Compound	Space group	System	Theory	Remark	Result
Ag₂O₃(010)/ZrSe₂(0001)	-	-	r2SCAN+rVV10	-	work of separation (WoS) 0.874 J m-2; shortest distance across the interface 1.81 Å; interface dipole Δ 1.16 eV
single-layer antimonene/Ag(110) interface	-	-	r2SCAN+rVV10 with HSE06 band edges	this method failed a lab check: a barrier's change between two contacts, against spectra	n-type barrier height 0.629 eV; p-type barrier height 0.840 eV
P21/c SrNb2O6(010) on Pnma BaCl2(101)	-	-	r2SCAN+rVV10	-	work of separation (WoS) 0.704 J m-2; shortest distance across the interface 2.60 Å; interface dipole Δ -0.407 eV
single-layer TiS₃/CoSi₂(111) interface	-	-	r2SCAN+rVV10	-	ideal work of separation (unrelaxed) 0.430 J m-2; vertical separation d_z at the interface 2.93 Å; WF of the contact 5.21 eV; vacuum level shift on adding the 2D layer -0.209 eV
Pm-3m NiAl(110) on Pmn21 Cu2HgSiS4(010)	-	-	r2SCAN+rVV10 with HSE06 band edges	this method failed a lab check: a barrier's change between two metals on one substrate	n-type barrier height 0.521 eV; p-type barrier height 1.12 eV
calcium hydride iodide	P4/nmm	-	r²SCAN	-	optical dielectric constant calculated with r2SCAN 4.19
ZrCuGeAs	P4/nmm	(112) surface	r²SCAN	-	surface energy per unit area 1.2 J m-2
Pt(100)/La₂Pd₂O₅(100), coincidence cell 2	-	-	r2SCAN+rVV10	this method failed a lab check: work of separation	work of separation (WoS) 1.58 J m-2
P63/mmc Zr(0001) on C2/m In2Si2O7(110)	-	-	r2SCAN+rVV10	this method failed a lab check: work of separation	work of separation (WoS) 3.20 J m-2
KTaO₃/PbZrO₃ interface on NdScO₃(001)	-	-	a dielectric-dependent hybrid with spin–orbit coupling	this method failed a lab check: barrier for electrons	conduction band lineup (PbZrO₃ measured from KTaO₃) 0.547 eV
Au(110) contact on BaMg₂P₂(101̄1), coincidence cell 3	-	-	r2SCAN+rVV10 with HSE06 band edges	this method failed a lab check: a barrier's change between two metals on one substrate	n-type barrier height 0.548 eV; p-type barrier height 1.21 eV
LaAu₄In₂	I4/mmm	-	r²SCAN	-	formation energy per atom -0.6 eV per atom